DFT results

- FeAl3Si2 (Pbcn), (110) surface: r2SCAN E_ads(Cl) from r2SCAN -1.547 eV